When the gas-phase dissociation MoOCl(NEt2)⁺ → MoOCl + NEt2⁺ (rearranged) is calculated with ωB97M-V//ωB97X-D3(BJ) (remark: not checked against measurements), the energy of dissociation at 0 K is 1.07 eV.
We ran ωB97M-V//ωB97X-D3(BJ) on the gas-phase dissociation SiMe(OH)⁻ → SiMe + OH⁻ (remark: not checked against measurements; more diffuse functions might bind the anion more; the ion is at best metastable) and found that its energy of dissociation at 0 K is 3.52 eV.